[RPBE on r2SCAN geometries] F/Si(100)-(2×1) (two F per dimer, one on each atom), one impact of a neutral 25 eV Ar atom, incident along the normal, aimed at a point 0.1 Å from the highest Si atom, on a line that passes 0.59 Å from F 1.5 Å above the top and 0.10 Å from Si at the top, slab at 0 K, at the moment of the greatest force on the projectile (remark: not checked against measurements; one trajectory, not a mean): P.E. w.r.t. the resting slab and a non-interacting projectile = 8.89 eV
[PBEsol on r2SCAN geometries] bare W(110), one impact of a neutral 25 eV Cl atom, incident along the normal, on a line that passes 0.87 Å from W at the top and 0.84 Å from W 2.1 Å below the top, slab at 0 K, at the moment of the greatest force on the projectile (remark: not checked against measurements; one trajectory, not a mean): P.E. w.r.t. the resting slab and a non-interacting projectile = 12.50 eV
[r2SCAN+rVV10 on r2SCAN geometries] pristine platinum (111) surface, one impact of a neutral 6.8 eV Xe atom, target at 0 K, bombarded at 45° to the normal, line of incidence 1.31 and 1.61 Å from two Pt atoms in the top surface plane, when the incident particle experiences the largest force (remark: not checked against measurements; one trajectory, not a mean): P.E. w.r.t. the resting slab and a non-interacting projectile = 2.28 eV
[r2SCAN] free sheet of graphene, one impact of a neutral 35 eV Ar atom, incident along the normal, aimed at a point 0.1 Å from the middle of the widest gap between the top atoms, on a line that passes 1.32 Å from C at the top and 1.36 Å from C at the top, slab at 0 K, at the moment of the greatest force on the projectile (remark: not checked against measurements; one trajectory, not a mean): P.E. w.r.t. the resting slab and a non-interacting projectile = 18.95 eV
[RPBE on r2SCAN geometries] rearranged form of amorphous SiO2 with F, one impact of a neutral 15 eV Ar atom, incident along the normal, aimed at a point 0.1 Å from the middle of the widest gap between the top atoms, on a line that passes 1.84 Å from F 0.5 Å below the top and 1.56 Å from O 1.2 Å below the top, slab at 0 K, at the moment of the greatest force on the projectile (remark: not checked against measurements; one trajectory, not a mean; a learned potential made the glass): P.E. w.r.t. the resting slab and a non-interacting projectile = 8.25 eV